NbPtCu4 [F-43m], +3.6% biaxial strain in the (001) plane by hybrid DFT (HSE06) → average DOS within approximately ±0.2 eV of the Fermi level 0.409 states/eV per atom